Calculated properties

HSE06 gives P on In's site next to Si on In's site in zinc-blende InP in F-43m (charge +2, spin 1/2, about Cs symmetry, nucleus: P with 3 P at 2.24 to 2.25 Å, part of the defect, 2.8 Å from the atom with the most spin) (remark: the isotropic part lacks core polarization) a ³¹P A-tensor principal component of least magnitude of 1489 MHz, an intermediate-magnitude principal value of the ³¹P hyperfine tensor of 1499 MHz and a ³¹P HFC A_zz (principal value of largest magnitude) of 1697 MHz. HSE06 predicts that Cd on Ga's site next to Mg on Ga's site in zinc-blende GaP in F-43m (charge -1, spin 1/2, about Cs symmetry, nucleus: P with 4 Ga at 2.36 to 2.37 Å, 7.72 Å from the atom with the most spin) (remark: the isotropic part lacks core polarization) has a ³¹P A-tensor principal component of least magnitude of 2.91 MHz, an intermediate-magnitude principal value of the ³¹P hyperfine tensor of 3.48 MHz and a ³¹P HFC A_zz (principal value of largest magnitude) of 42.3 MHz.